compound; space group; case; theory; calculated maximum bandgap in the neighbourhood of the Fermi energy [eV]; calculated HOMO-LUMO energy gap ΔE_HL [eV]
Ga5AlN5As; P3; In substituting for Ga (site 3 of 3), 20% In; HSE06; 2.150; 2.150